DFT results

| Formula | Symmetry | Functional | K0 [GPa] |
|---|---|---|---|
| orthorhombic Li₂PbSSe₂ | Cmc2₁, no. 36 | DFT-PBEsol | 28 |